Computed values

CsIrS2 (space group P-3m1) by GGA-PBEsol => Θ<sub>D</sub> (elastic) 283.1 K
monoclinic yttrium niobate (space group C2/m, #12) by HSE => enthalpy of formation -3.3 eV/atom